Simulation summary

According to HSE06, Y4Ga2Al in R-3m has an enthalpy of formation of -0.47 eV per atom. At the MACE-MPA-0 (machine-learned potential) level, orthorhombic LaSc3 in No. 65 shows an enthalpy of formation of 0.08 eV per atom. At the PBEsol level, cubic NaMgSb in No. 216 shows an enthalpy of formation of -0.43 eV per atom. At the LDA level, ScCuPb in F-43m shows an enthalpy of formation of -0.44 eV per atom. At the HSE06 level, rhombohedral Ba6MoWO12 in No. 148 shows an enthalpy of formation of -2.62 eV per atom. According to HSE06, tetragonal BaZnIn3 in No. 107 has an enthalpy of formation of -0.43 eV per atom. At the LDA level, rhombohedral LiYTe2 in No. 160 shows an enthalpy of formation of -0.98 eV per atom. At the LDA level, monoclinic MgP2O6 in No. 12 shows an enthalpy of formation of -2.41 eV per atom.